DFT results

With HSE06 hybrid DFT, we obtain for a neutral Zn vacancy (site 2 of 2) in MgCdZn6O8 (P3m1) (32-atom cell, from the pure elements) (remark: doubtful: it includes the strain energy of another functional's geometry) a formation energy of 6.77 eV.
With DFT-LDA, we obtain for La5Y3S8 (R-3m, no. 166) (remark: doubtful: it includes the strain energy of another functional's geometry) a formation energy of -2.29 eV/atom.
Calculations on ordered Mg0.2Hg0.8Te (R3m, no. 160) with HISS yield a calculated smallest direct gap of 0.549 eV.
Calculations on ordered Ga0.2Al0.8P0.2As0.8(010) surface (Cm, no. 8) (6.0 Å slab) with HISS yield an electron affinity of 4.88 eV.
With DFT (PBEsol), we obtain for CaY2ZrAs4 (P2/m, no. 10) a density of states within about 0.4 eV of the Fermi level of 0.183 states/eV per atom.
Calculations on Sc3Sb2Te (C2/m, no. 12) with MS1 yield a density of states within about 0.4 eV of the Fermi level of 0.383 states/eV per atom.
With DFT (PBEsol), we obtain for Co_{Si} (next to 2 Si and 6 Zr) in ZrSi2 (C2/c, no. 15) (1 of 20 replaced) a substitution energy of 1.17 eV.
With r2SCAN meta-GGA, we obtain for Zr4N(110) surface (Cmce, no. 64) (8.4 Å slab) a density of states within about 0.2 eV of the Fermi level of 1.033 states/eV per atom.